When an In atom (neighbours O at 2.01, 2.10 and 2.15 Å; H at 1.78 Å; nearest metal Ga at 3.17 Å; 1.78 Å from the defect) at an O vacancy holding two H (charge 0; as two H on metals; the missing O was bonded to 3 In and 1 Zn; nearest metals In at 2.1 Å, In at 2.3 Å, Zn at 2.3 Å, In at 2.4 Å and Zn at 2.9 Å) in amorphous InGaZnO₄ is calculated with HSE06 on r²SCAN geometries (remark: such values missed their lab check, which had only other elements; a learned potential made the glass; includes a lasting rearrangement of the glass), the ¹¹⁵In quadrupolar coupling constant C_Q is -331 MHz and the EFG asymmetry parameter η is 0.48.